At the LAK on r²SCAN geometries level, a Zn atom (bonded to 3 O; 2.52 Å from the defect) at interstitial H (charge -1; as a hydroxyl; nearest metals Zn at 2.4 Å, Zn at 2.5 Å, Ga at 2.8 Å, Ga at 2.9 Å and Zn at 2.9 Å) in amorphous In-Ga-Zn oxide (In:Ga:Zn = 1:3:6) (remark: such values missed their lab check; a learned potential made the glass; it may ionize in a larger cell; metals trap two of the electrons, and in HSE06 such forms are almost never as stable as charge +1) shows a quadrupole coupling C_Q of ⁶⁷Zn of -21.6 MHz.

At the LAK on r²SCAN geometries level, a Zn atom (bonded to 4 O; to 3 O without the defect; 2.66 Å from the defect) at interstitial H (charge +1; as a hydroxyl; nearest metals Zn at 2.7 Å, Zn at 2.7 Å, Zn at 2.7 Å, Zn at 3.5 Å and In at 3.8 Å) in underdense amorphous InGaZnO4 of density 5.24 g/cm³ (remark: such values missed their lab check; a learned potential made the glass) shows a quadrupole coupling C_Q of ⁶⁷Zn of -43.4 MHz.

According to HSE06 on r²SCAN geometries, a Zn atom (with a share of the trapped electrons; neighbours O at 1.94, 2.11 and 2.11 Å; nearest metal Ga at 2.46 Å; 4.82 Å from the defect) at interstitial H (charge -1; as a hydroxyl; nearest metals In at 2.3 Å, In at 2.5 Å, Zn at 2.5 Å, In at 2.6 Å and In at 2.8 Å) in amorphous oxide with a metal composition of In:Ga:Zn = 4:2:3 (remark: such values missed their lab check; a learned potential made the glass; metals trap two of the electrons, and in HSE06 such forms are almost never as stable as charge +1; the sign means little, as η is near 1) has a quadrupole coupling C_Q of ⁶⁷Zn of -23.1 MHz and a field-gradient asymmetry η of 0.88.

According to HSE06 on r²SCAN geometries, a Zn atom (bonded to 4 O; 3.98 Å from the defect) at an O vacancy (charge 0; the missing O was bonded to 1 In and 3 Zn; nearest metals In at 1.7 Å, Zn at 1.8 Å, Zn at 1.9 Å, Zn at 2.3 Å and Zn at 3.4 Å) in In-Zn-O in the amorphous phase (In:Zn at. ratio 1:3) (remark: such values missed their lab check; a learned potential made the glass) has a quadrupole coupling C_Q of ⁶⁷Zn of 12.5 MHz.

According to LAK on r²SCAN geometries, a Zn atom (bonded to 4 O; 3.46 Å from the defect) at interstitial H (charge -1; as a hydroxyl; nearest metals Ga at 2.5 Å, Zn at 2.6 Å, Zn at 2.6 Å, In at 2.6 Å and Zn at 2.7 Å) in amorphous In-Ga-Zn oxide (In:Ga:Zn = 1:1:4) (remark: such values missed their lab check; a learned potential made the glass; it may ionize in a larger cell; metals trap two of the electrons, and in HSE06 such forms are almost never as stable as charge +1; the sign means little, as η is near 1) has a quadrupole coupling C_Q of ⁶⁷Zn of -17.9 MHz.

At the LAK on r²SCAN geometries level, a Zn atom (bonded to 4 O; to 5 O without the defect; 2.43 Å from the defect) at interstitial H (charge +1; as a hydroxyl; nearest metals Ga at 2.3 Å, Ga at 2.4 Å, Zn at 2.4 Å, Ga at 2.7 Å and Ga at 2.8 Å) in amorphous Ga-Zn oxide (Ga:Zn = 5:1) (remark: such values missed their lab check; a learned potential made the glass) shows a quadrupole coupling C_Q of ⁶⁷Zn of -21.0 MHz.

At the LAK on r²SCAN geometries level, a Zn atom (bonded to 4 O at 1.95 to 2.05 Å) in amorphous In-Zn oxide (In:Zn = 1:2) (defect-free, quenched sample 1) (remark: such values missed their lab check; a learned potential made the glass) shows a quadrupole coupling C_Q of ⁶⁷Zn of 19.6 MHz.

According to HSE06 on r²SCAN geometries, a Zn atom (bonded to 4 O at 1.88 to 2.06 Å) in amorphous oxide with a metal composition of In:Ga:Zn = 1:3:2 (defect-free, melt-quenched sample 2) (remark: such values missed their lab check; a learned potential made the glass) has a quadrupole coupling C_Q of ⁶⁷Zn of -29.0 MHz.